DFT results

crystal; symmetry; theory; g(E_F) [per eV per atom]
Ca₂Pd₁₂As₇; P-3; r2SCAN; 0.55